| Compound | Functional | Remark | Result |
|---|---|---|---|
| glassy Ga22Ge5Se73 | r2SCAN+rVV10 | a learned potential made the glass | density 4.493 g/cm³; Young's modulus 22.0 GPa; mean coordination 2.74; mean bond length 2.406 Å; formation energy -0.315 eV/atom |
| glassy Ge14S63Se23 | r2SCAN with HSE06's shift | a learned potential made the glass; this method failed a lab check: Tauc gap, between like materials | computed Tauc gap 2.21 eV |